Computed values

crystal & space group & system & theory & remark & result & measured \\
\hline
beta-Ga2O3 & C2/m & V_O center, on the O site with 4 Ga neighbours at a mean 2.01 Å, net spin 0 μB at charge +2 and 1 μB at charge +1, in a metastable form at charge +1 & hybrid DFT (HSE06) & one charge is never the lowest (negative U) & transition level above valence band (+2/+1) 3.90 eV; transition level below conduction band (+2/+1) 0.31 eV & - \\
ordered inverse spinel Zn2SnO4 & P4122 & Sb_Zn center, on the 4c site with 4 O neighbours at a mean 1.99 Å & G₀W₀@r²SCAN + r²SCAN relaxation energies & an unsure finite-size correction; a charge may not be stable; the host's gap may be too narrow; not converged with the cell's size; not checked against measurements & transition level above valence band (+3/+2) 2.03 eV & - \\
B4C & Cm & Sn_C center, on the 2a site with 6 B neighbours at a mean 1.74 Å & r²SCAN with HSE06 band edges & a charge may not be stable; the host's gap may be too narrow & transition level above valence band (0/-2) 3.60 eV; transition level below conduction band (0/-2) 0.20 eV & - \\
BN & F-43m & interstitial Co & r²SCAN with HSE06 band edges & a lower state may be missing; less sure for a partly filled d or f shell; an unsure finite-size correction; the host's gap may be too narrow & transition level above valence band (+3/+2) 0.44 eV; transition level below conduction band (+3/+2) 5.35 eV; transition level above valence band (+2/+1) 1.42 eV; transition level below conduction band (+2/+1) 4.37 eV & - \\
Nb on W's site in free-standing monolayer WS2 (2H) under 2% biaxial tension & - & - & hybrid DFT (HSE06) & such values missed their lab check & transition level above valence band (+1/0) -0.26 eV; transition level below conduction band (+1/0) 2.13 eV; transition level relative to the vacuum level (+1/0) -6.28 eV; transition level above valence band (0/-1) 0.60 eV; transition level below conduction band (0/-1) 1.27 eV; transition level relative to the vacuum level (0/-1) -5.42 eV & - \\
ordered GeSe0.75S0.25 & P-1 & C_i center, an ordered alloy & G₀W₀@r²SCAN + r²SCAN+rVV10 relaxation energies & a lower state may be missing; a charge may not be stable; not converged with the cell's size; not checked against measurements & transition level above valence band (+2/+1) 0.34 eV; transition level above valence band (+1/0) 0.37 eV; transition level above valence band (0/-1) 0.57 eV; transition level above valence band (-1/-2) 0.60 eV & - \\
diamond cubic Si & Fd-3m & (Zn_Si–Na_i) defect complex, in its lowest form at each charge & DFT (r2SCAN) & - & transition level above valence band (0/-1) 0.13 eV; pressure coefficient of the transition level's height above the valence band (0/-1) -5 meV/GPa; pressure coefficient of the transition level's depth below the conduction band (0/-1) -13 meV/GPa & - \\
monoclinic HfO2 & - & Cd_Hf center, net spin 1 μB at charge +1 and 0 μB at charge 0 & hybrid DFT (HSE06) & the same atoms are lower as another defect & transition level above valence band (+1/0) 0.63 eV; transition level below conduction band (+1/0) 5.09 eV & - \\
monoclinic ZrO2 & P21/c & Os on Zr's site, net spin 0 μB at charge -2 and 1 μB at charge -3, in a metastable form at charge -2 & hybrid DFT (HSE06) & a lower electronic state was found; one charge is never the lowest (negative U) & transition level above valence band (-2/-3) 3.61 eV; transition level below conduction band (-2/-3) 1.68 eV & - \\
4H-SiC & - & Br_C center, on the 2b site with 4 Si neighbours at a mean 1.88 Å & DD-RSH-CAM & - & transition level above valence band (+3/+2) 1.90 eV; transition level below conduction band (+3/+2) 1.44 eV; transition level above valence band (0/-1) 2.90 eV; transition level below conduction band (0/-1) 0.44 eV & - \\
I_S in free-standing monolayer 1T-SnS2 & - & - & hybrid DFT (HSE06) & such values missed their lab check & transition level above valence band (+1/0) 2.01 eV; transition level below conduction band (+1/0) 0.51 eV; transition level relative to the vacuum level (+1/0) -5.43 eV & - \\
nitrogen-on-oxygen substitutional defect in amorphous indium-gallium-zinc oxide (In:Ga:Zn molar ratio of 10:1:1) & - & mean over 3 sites with 3 In around the replaced O & hybrid DFT (HSE06) & a learned potential made the glass; not checked against measurements, and a related check on crystals missed & transition level above valence band (+1/-1) 1.76 eV & - \\
A-type La2O3 & - & (N_O–N_O) defect complex, in its lowest form at each charge & DFT (r2SCAN) & the pair may not be bound; not checked against measurements & transition level above valence band (+2/-2) 2.23 eV; pressure coefficient of the transition level's height above the valence band (+2/-2) -16 meV/GPa; pressure coefficient of the transition level's depth below the conduction band (+2/-2) 17 meV/GPa & - \\
HfZrO4 & Pc & Al on Hf's site next to N on O's site, an ordered alloy, in its lowest form at each charge & DFT (r2SCAN) & not checked against measurements & transition level above valence band (+3/+1) 1.23 eV; pressure coefficient of the transition level's height above the valence band (+3/+1) -2 meV/GPa; pressure coefficient of the transition level's depth below the conduction band (+3/+1) 15 meV/GPa & - \\
α-GaN & - & (V_Ga–V_N) defect complex, net spin 1 μB at charge +3 and 2 μB at charge +2 & HISS & the spin is unsure; may be a broken-symmetry spin state; this method missed its lab check & transition level above valence band (+3/+2) 0.63 eV; transition level below conduction band (+3/+2) 3.43 eV & - \\
cubic SrTiO3 & Pm-3m & H on O's site & HSE06 + a hydrogenic model with r²SCAN's band mass & the host's gap is unsure; this method missed its lab check & transition level above valence band (+1/0) 3.33 eV; transition level below conduction band (+1/0) 0.00 eV & - \\
zinc-blende CdTe & - & Fe_Cd center & r²SCAN+rVV10 with HSE06 band edges & spin-orbit coupling matters here, and is left out; less sure for a partly filled d or f shell; this method missed its lab check & transition level above valence band (+1/0) 0.44 eV; transition level below conduction band (+1/0) 1.14 eV & CdTe (F-43m): defect level above the valence band 0.6 eV (for Fe, donor, isolated impurity) \\
MgO & Fm-3m & Fe_Mg center & DD-RSH-CAM & less sure for a partly filled d or f shell; the host's gap may be too wide; this method missed its lab check & transition level above valence band (+2/+1) 0.43 eV; transition level below conduction band (+2/+1) 8.10 eV; transition level above valence band (+1/0) 4.69 eV; transition level below conduction band (+1/0) 3.83 eV; transition level above valence band (0/-1) 8.37 eV; transition level below conduction band (0/-1) 0.16 eV & MgO (Fm-3m): defect level below the conduction band 3.31 eV (for Fe, donor, Fe2+ to Fe3+ on Mg site, thermal ionisation, bulk), defect level below the conduction band 3.3 eV (single crystal, for Fe, donor, Fe2+/Fe3+ on Mg site, high-temperature conductivity) \\
cubic AlP & - & H_i center & G₀W₀@r²SCAN + r²SCAN relaxation energies & not converged with the cell's size; not checked against measurements & transition level above valence band (+1/-1) 1.55 eV & - \\
an extra Zn atom in amorphous SiO2 with one OH group to six Si & - & mean over cells' lowest sites & DD-PBE0 on r²SCAN geometries & not checked against measurements; the glass is a bond-switching model & transition level above valence band (+2/0) 5.42 eV & - \\
diamond-cubic Ge & Fd-3m & (As_Ge–P_Ge) defect complex, in its lowest form at each charge & hybrid DFT (HSE06) & the pair may not be bound & transition level above valence band (+1/0) 0.35 eV; pressure coefficient of the transition level's height above the valence band (+1/0) -7 meV/GPa; pressure coefficient of the transition level's depth below the conduction band (+1/0) 58 meV/GPa & - \\
a vacancy of O beside a vacancy of O in the same plane in free-standing monolayer SnO & - & - & r²SCAN+rVV10 & such values missed their lab check & transition level above valence band (+1/0) 1.19 eV; transition level below conduction band (+1/0) 2.23 eV; transition level relative to the vacuum level (+1/0) -4.66 eV; transition level above valence band (0/-1) 2.55 eV; transition level below conduction band (0/-1) 0.87 eV; transition level relative to the vacuum level (0/-1) -3.31 eV & - \\
α-Si3N4 & - & Pd_Si center, on the 6c site with 4 N neighbours at a mean 1.74 Å & r²SCAN with HSE06 band edges & less sure for a partly filled d or f shell; an unsure finite-size correction; a charge may not be stable; the host's gap may be too narrow & transition level above valence band (-2/-3) 4.54 eV; transition level below conduction band (-2/-3) 1.59 eV; transition level above valence band (-3/-4) 4.70 eV; transition level below conduction band (-3/-4) 1.43 eV & - \\
Se_ad on free-standing ML GaSe & - & - & r²SCAN+rVV10 & the same atoms are lower as another defect; such values missed their lab check & transition level above valence band (-1/-2) 3.04 eV; transition level below conduction band (-1/-2) -0.45 eV; transition level relative to the vacuum level (-1/-2) -3.05 eV & - \\
Au_ad on free-standing ML 2H-MoS2 & - & - & rev-vdW-DF2 & such values missed their lab check & transition level above valence band (+1/0) 0.35 eV; transition level below conduction band (+1/0) 1.38 eV; transition level relative to the vacuum level (+1/0) -5.81 eV; transition level above valence band (0/-1) 1.61 eV; transition level below conduction band (0/-1) 0.12 eV; transition level relative to the vacuum level (0/-1) -4.55 eV & - \\
nitrogen-on-oxygen substitutional defect in amorphous indium-gallium-zinc oxide (In:Ga:Zn molar ratio of 4:2:3) & - & at an O site originally bonded to Ga at 1.82 Å, Zn at 1.97 Å, Zn at 2.02 Å, In at 2.26 Å & hybrid DFT (HSE06) & a learned potential made the glass; not checked against measurements, and a related check on crystals missed; one site in one model & transition level above valence band (+1/-1) 1.24 eV & - \\
nitrogen-on-oxygen substitutional defect in amorphous indium-gallium-zinc oxide (In:Ga:Zn molar ratio of 3:1:1) & - & at an O site originally bonded to In at 2.10 Å, In at 2.18 Å, In at 2.23 Å, In at 2.40 Å & HSE06 (relaxed in HSE06) & a learned potential made the glass; not checked against measurements, and a related check on crystals missed; one site in one model & transition level above valence band (+1/-1) 1.22 eV & - \\
extra La atom in fluorosilicate glass (SiOF) with 7% F & - & mean over cells' lowest sites & DD-PBE0 on r²SCAN geometries & not checked against measurements; the glass is a bond-switching model & transition level above valence band (+3/+1) 5.34 eV; transition level above valence band (+1/0) 8.09 eV & - \\
alpha-quartz SiO2 & - & (S_O–V_O) defect complex, net spin 1 μB at charge -1 and 0 μB at charge -2, in a metastable form at charge -2 & HISS & the same atoms are lower as another defect; this method missed its lab check & transition level above valence band (-1/-2) 8.86 eV; transition level below conduction band (-1/-2) 0.11 eV & - \\
CH3 on Se's site in free-standing monolayer 2H-WSe2 & - & - & r²SCAN+rVV10+SOC & the same atoms are lower as another defect; such values missed their lab check & transition level above valence band (+1/0) 0.75 eV; transition level below conduction band (+1/0) 0.66 eV; transition level relative to the vacuum level (+1/0) -4.34 eV; transition level above valence band (0/-1) 1.35 eV; transition level below conduction band (0/-1) 0.07 eV; transition level relative to the vacuum level (0/-1) -3.74 eV & - \\
Si2N2O & Cmc21 & Al_Si center, net spin 1 μB at charge 0 and 0 μB at charge -1 & hybrid DFT (HSE06) & - & transition level above valence band (0/-1) 0.76 eV; transition level below conduction band (0/-1) 5.83 eV & - \\
alpha-quartz GeO2 & P3121 & Hf_Ge center, in its lowest form at each charge & HSEsol & not checked against measurements & transition level above valence band (+1/0) 0.15 eV; pressure coefficient of the transition level's height above the valence band (+1/0) 37 meV/GPa; pressure coefficient of the transition level's depth below the conduction band (+1/0) 8 meV/GPa & - \\